{"compound": "trigonal Na₂PdF₆", "space_group": "P321, #150", "method": "r2SCAN, for one domain at 0 K", "size of the longitudinal piezoelectric coefficient d along c [pC/N]": 0.0}
{"compound": "rhombohedral K₃(CO₃)F", "space_group": "R3m, #160", "method": "r2SCAN, for one domain at 0 K", "size of the longitudinal piezoelectric coefficient d along c [pC/N]": 16.3}
{"compound": "Ga2GeS5", "space_group": "Imm2", "method": "r2SCAN, for one domain at 0 K", "size of the longitudinal piezoelectric coefficient d along c [pC/N]": 1.8}
{"compound": "tetragonal lithium tetrachloroaluminate (LiAlCl₄)", "space_group": "I4̄, #82", "method": "r2SCAN+rVV10, for one domain at 0 K", "size of the longitudinal piezoelectric coefficient d along c [pC/N]": 0.0}
{"compound": "trigonal sodium hexafluoroantimonate (NaSbF₆)", "space_group": "P312, #149", "method": "PBEsol, for one domain at 0 K", "size of the longitudinal piezoelectric coefficient d along c [pC/N]": 0.0}
{"compound": "CaMgN2H2", "space_group": "P3m1", "method": "r2SCAN, for one domain at 0 K", "size of the longitudinal piezoelectric coefficient d along c [pC/N]": 0.7}
{"compound": "rhombohedral cesium germanium chloride", "method": "r2SCAN, for one domain at 0 K", "size of the longitudinal piezoelectric coefficient d along c [pC/N]": 14.6}
{"compound": "tetragonal Na₂BaSiO₄", "space_group": "I4̄2m, #121", "method": "PBEsol, for one domain at 0 K", "size of the longitudinal piezoelectric coefficient d along c [pC/N]": 0.0}
{"compound": "hexagonal RbSr(CO₃)F", "space_group": "P6̄m2, #187", "method": "r2SCAN, for one domain at 0 K", "size of the longitudinal piezoelectric coefficient d along c [pC/N]": 0.0}
{"compound": "orthorhombic CsNa₂Li₂Cl₅", "space_group": "Amm2, #38", "method": "r2SCAN, for one domain at 0 K", "size of the longitudinal piezoelectric coefficient d along c [pC/N]": 37.4}
{"compound": "ZrTiO4", "space_group": "Pca21", "method": "LDA, for one domain at 0 K", "size of the longitudinal piezoelectric coefficient d along c [pC/N]": 0.0}
{"compound": "rhombohedral NaH₃F₄", "space_group": "R32, #155", "method": "r2SCAN, for one domain at 0 K", "size of the longitudinal piezoelectric coefficient d along c [pC/N]": 0.0}
{"compound": "orthorhombic NaAgBr₂", "space_group": "Pmmn, #59", "method": "a symmetry test for piezoelectricity", "size of the longitudinal piezoelectric coefficient d along c [pC/N]": 0.0, "largest coupling of a longitudinal thickness vibration [%]": 0.0, "largest longitudinal piezoelectric strain coefficient [pC/N]": 0.0, "largest longitudinal piezoelectric stress coefficient [C/m²]": 0.00, "largest longitudinal piezoelectric voltage coefficient [mV m/N]": 0, "hydrostatic piezoelectric coefficient [pC/N]": 0.0}
{"compound": "hexagonal strontium zinc oxysulfide (SrZnOS)", "space_group": "P6₃mc, #186", "method": "r2SCAN, for one domain at 0 K", "size of the longitudinal piezoelectric coefficient d along c [pC/N]": 8.2}
{"compound": "cubic sodium thioarsenite (Na₃AsS₃)", "space_group": "P2₁3, #198", "method": "r2SCAN+rVV10, for one domain at 0 K", "size of the longitudinal piezoelectric coefficient d along c [pC/N]": 0.0}
{"compound": "wurtzite beryllium sulfide", "method": "r2SCAN, for one domain at 0 K", "size of the longitudinal piezoelectric coefficient d along c [pC/N]": 1.5}